{"compound": "Hf₃N₆Nb₂Ti", "space_group": "C2/m, No. 12", "system": "-3% uniaxial strain along [001]", "method": "GGA-PBEsol", "calculated bandgap energy [eV]": 0.00}
{"compound": "CoPd₂RuSi₈", "space_group": "P4mm, No. 99", "method": "GGA-PBE", "density of states N(E) averaged over approximately EF ± 0.4 eV [states/eV per atom]": 0.310}